DFT results

We ran HSE06 on r2SCAN geometries on Mn interstitial at the 90° Shockley partial dislocation in Si (space group Fd-3m) (Burgers vector 1/6⟨112⟩, line along ⟨110⟩, glide plane (111), core structure: glide set, with the single-period reconstruction, one defect per 15.4 Å of line) (remark: the same calculation in r2SCAN missed its lab check; the clean core has a lower form, which was corrected for) and found that its Eb to the dislocation (q = +1, Eb > 0 attractive) is 0.50 eV and its Eb to the dislocation (q = 0, Eb > 0 attractive) is 0.46 eV. We ran HSE06 on r2SCAN geometries on Li_i at the Si-terminated core of the 90° Shockley partial in SiC (space group F-43m) (Burgers vector 1/6⟨112⟩, line along ⟨110⟩, glide plane (111), core structure: glide set, with the double-period reconstruction, one defect per 12.3 Å of line) (remark: the same calculation in r2SCAN missed its lab check in Si) and found that its defect–dislocation binding energy at EF = EV + 0.64 eV, positive for attraction is 0.48 eV and its defect–dislocation binding energy at EF = EV + 2.23 eV, positive for attraction is 0.48 eV.